{"formula": "Mn-Al compound MnAl₃", "sg": "P4₂/mnm", "case": "(100) surface plane, 9.3 Å film", "xc": "HSE", "electronic density of states near the Fermi level (within about 0.2 eV) [states/eV per atom]": 0.324, "spin polarization P close to the Fermi level [%]": 16.45, "maximum local spin moment [μ_B]": 4.115}